compound  space group  method  remark  formation energy referenced to the R-3m phases of RhTeS2 and IrTeS2 [meV atom⁻¹]
IrRh2Te3S6  C2/m  PET-OMAD-S (machine-learned potential)  doubtful: the cell and its end members may not have kept one structure  -2.469